Calculated properties

## HfPtGe [Pnma], neutral Ge interstitial, 24-atom cell
r2SCAN meta-GGA results
largest atomic shift in the host crystal: 0.462 Å

## monoclinic Ru₆Pt intermetallic [C2/m], Cᵢ (q = 0) defect, 35-site supercell
r2SCAN meta-GGA results
largest atomic shift in the host crystal: 0.130 Å

## tetragonal Sr₃Ru₄Sn₄ intermetallic [I4̄2m], Srᵢ (q = 0) defect, 33-site supercell
r2SCAN meta-GGA results
largest atomic shift in the host crystal: 1.394 Å

## cubic strontium molybdenum aluminum oxide Sr₂MoAlO₆ [Fm3̄m], Oᵢ (q = 0) defect, 40-site supercell
r2SCAN meta-GGA results
largest atomic shift in the host crystal: 0.651 Å

## tetragonal BaCa₆Mg₂ intermetallic [P4/mmm], Va_{Mg} (q = 0) defect, 36-site supercell
r2SCAN meta-GGA results
largest atomic shift in the host crystal: 0.337 Å

## CuAu2Te4 [C2/m], neutral B interstitial, 28-atom cell
DFT (PBEsol) results
largest atomic shift in the host crystal: 0.730 Å

## Tl2MnGeCl6 [R-3], neutral Cl interstitial, 30-atom cell
r2SCAN meta-GGA results
remark: not the ground state
largest atomic shift in the host crystal: 1.211 Å

## tetragonal Sc₂TiGa₉ intermetallic [P4/mmm], Scᵢ (q = 0) defect, 24-site supercell
r2SCAN meta-GGA results
largest atomic shift in the host crystal: 0.486 Å

## Ge3Si4C3 [Cm], neutral Si vacancy (next to 2 C), 30-atom cell
r2SCAN meta-GGA results
largest atomic shift in the host crystal: 1.941 Å

## rhombohedral Ba₆Os₂N₆O [R3̄], Liᵢ (q = 0) defect, 30-site supercell
DFT (PBEsol) results
largest atomic shift in the host crystal: 0.437 Å

## trigonal VSn₄S₅Se₅ [P3m1], Liᵢ (q = 0) defect, 45-site supercell
rVV10 results
largest atomic shift in the host crystal: 0.295 Å

## TiGa [P-1], neutral Ga interstitial, 32-atom cell
r2SCAN meta-GGA results
largest atomic shift in the host crystal: 0.346 Å

## rhombohedral Ag₂Cu₃Al₂ intermetallic [R3m], Cᵢ (q = 0) defect, 28-site supercell
r2SCAN meta-GGA results
largest atomic shift in the host crystal: 0.139 Å

## Sr3LaFe4O12 [Im-3m], neutral N interstitial, 40-atom cell
r2SCAN meta-GGA results
largest atomic shift in the host crystal: 0.359 Å

## cubic zirconium cobalt chloride Zr₆CoCl₁₅ [Im3̄m], Cuᵢ (q = 0) defect, 44-site supercell
r2SCAN meta-GGA results
largest atomic shift in the host crystal: 0.072 Å

## monoclinic sodium strontium ruthenium oxide NaSr₂RuO₆ [P2₁/c], Va_{O} (q = 0) defect (site 2 of 3), 40-site supercell
r2SCAN meta-GGA results
largest atomic shift in the host crystal: 1.129 Å

## CuAlSnSe4 [Imma], neutral Cu interstitial, 28-atom cell
r2SCAN meta-GGA results
largest atomic shift in the host crystal: 0.089 Å

## monoclinic magnesium zinc oxide Mg₇ZnO₈ [Cm], Oᵢ (q = 0) defect, 32-site supercell
HSE06 hybrid DFT results
largest atomic shift in the host crystal: 0.661 Å

## tetragonal WPt₆Zn intermetallic [P4/mmm], Heᵢ (q = 0) defect, 32-site supercell
r2SCAN meta-GGA results
largest atomic shift in the host crystal: 0.269 Å

## Ti6GaSn2 [P31m], neutral H interstitial, 27-atom cell
DFT (PBEsol) results
largest atomic shift in the host crystal: 0.078 Å

## orthorhombic Ge₅Si₃ [Amm2], Siᵢ (q = 0) defect, 48-site supercell
r2SCAN meta-GGA results
remark: doubtful: the result may have an error that comes from the set-up or the analysis
largest atomic shift in the host crystal: 2.256 Å

## tetragonal Ag₉In₂Ga intermetallic [P4/mmm], Inᵢ (q = 0) defect, 24-site supercell
r2SCAN meta-GGA results
largest atomic shift in the host crystal: 1.941 Å

## tetragonal Al₅NP₄ [I4̄], Va_{Al} (q = 0) defect (next to 1 N), 30-site supercell
HSE06 hybrid DFT results
largest atomic shift in the host crystal: 1.050 Å

## trigonal CdGeTeO₆ [P312], Cdᵢ (q = 0) defect, 27-site supercell
HSE06 hybrid DFT results
largest atomic shift in the host crystal: 2.796 Å

## tetragonal Rh₄PtGa₅ intermetallic [P4/mmm], Cᵢ (q = 0) defect, 40-site supercell
r2SCAN meta-GGA results
largest atomic shift in the host crystal: 0.528 Å

## CeC3O6H3 [R3m], neutral H interstitial, 26-atom cell
DFT (PBEsol) results
largest atomic shift in the host crystal: 0.298 Å

## MgCrO4 [C2/m], neutral O interstitial, 24-atom cell
HSE06 hybrid DFT results
largest atomic shift in the host crystal: 0.516 Å

## tetragonal La₂AgAl₇ intermetallic [P4̄m2], Laᵢ (q = 0) defect, 30-site supercell
r2SCAN meta-GGA results
largest atomic shift in the host crystal: 1.716 Å

## tetragonal Ag₄Cu₃ intermetallic [I4mm], Oᵢ (q = 0) defect, 35-site supercell
r2SCAN meta-GGA results
largest atomic shift in the host crystal: 0.448 Å

## trigonal Al₂PAs [P3m1], Asᵢ (q = 0) defect, 64-site supercell
r2SCAN meta-GGA results
largest atomic shift in the host crystal: 1.399 Å

## tetragonal Mg₁₄AgIn intermetallic [P4/mmm], Nᵢ (q = 0) defect, 32-site supercell
r2SCAN meta-GGA results
largest atomic shift in the host crystal: 0.128 Å

## Y8Ge3PS4 [R-3m], neutral Ge interstitial, 32-atom cell
r2SCAN meta-GGA results
largest atomic shift in the host crystal: 0.525 Å